First-principles data

- AlH₃(N(CH₃)₃)* on Al-terminated Ni₂Al₃(101̄1): RPBE//rev-vdW-DF2 (remark: the same calculation in rev-vdW-DF2 missed its lab check on binding energies) adsorption free energy in the harmonic approximation at 200 °C and 10 Pa 0.11 eV, adsorption free energy in the harmonic approximation at 300 °C and 10 Pa 0.39 eV, adsorption free energy in the harmonic approximation at 400 °C and 10 Pa 0.67 eV
- Al(CH₃CH(CH₂)CH₃)2I on an Al-terminated D0₂₃-ZrAl₃(110) slab: rev-vdW-DF2 (remark: this method missed its lab check on binding energies; some starts fell apart, so it may be short-lived) adsorption free energy in the harmonic approximation at 200 °C and 10 Pa -0.15 eV, adsorption free energy in the harmonic approximation at 300 °C and 10 Pa 0.15 eV, adsorption free energy in the harmonic approximation at 400 °C and 10 Pa 0.44 eV
- CH₃I(ads) on NiAl(100) with Al termination: optB88-vdW//rev-vdW-DF2 (remark: the same calculation in rev-vdW-DF2 missed its lab check on binding energies) adsorption free energy in the harmonic approximation at 200 °C and 10 Pa 0.32 eV, adsorption free energy in the harmonic approximation at 300 °C and 10 Pa 0.54 eV, adsorption free energy in the harmonic approximation at 400 °C and 10 Pa 0.75 eV
- Al(CH3)2Cl adsorbed on Al/Cu-terminated θ-CuAl2(101): r2SCAN+rVV10//rev-vdW-DF2 (remark: the same calculation in rev-vdW-DF2 missed its lab check on binding energies) adsorption free energy in the harmonic approximation at 200 °C and 10 Pa -0.20 eV, adsorption free energy in the harmonic approximation at 300 °C and 10 Pa 0.06 eV, adsorption free energy in the harmonic approximation at 400 °C and 10 Pa 0.31 eV